According to ωB97X-D3(BJ), the vapor-phase oxidative addition (OA) step Rh(CH2CHCH2)(CO) + N2H4 → Rh(CH2CHCH2)(NH2)2(CO) has a Hirshfeld charge on the Rh in the first reactant of 0.19 e, a N-N distance (reacting bond in the second reactant) of 1.42 Å, a N-N Mayer bond order (reacting bond in the second reactant) of 1.08 and a Hirshfeld charge on the N at the reaction site in the second reactant of -0.23 e.
At the ωB97X-D3(BJ) level, the vapor-phase oxidative addition (OA) step Rh(CH2CHCH2)(CO)2 + N2H4 → Rh(CH2CHCH2)(NH2)2(CO)2 shows a Hirshfeld charge on the Rh in the first reactant of 0.16 e, a N-N distance (reacting bond in the second reactant) of 1.42 Å, a N-N Mayer bond order (reacting bond in the second reactant) of 1.08 and a Hirshfeld charge on the N at the reaction site in the second reactant of -0.23 e.
According to ωB97X-D3(BJ), the oxidative addition of CH3OH to Rh(hfac)(CO) in the gas phase, giving RhH(CH3O)(hfac)(CO) (hfac: hexafluoroacetylacetonate) has a Hirshfeld charge on the Rh in the first reactant of 0.31 e, a O-H distance (reacting bond in the second reactant) of 0.96 Å, a O-H Mayer bond order (reacting bond in the second reactant) of 0.98 and a Hirshfeld charge on the O in the second reactant of -0.26 e.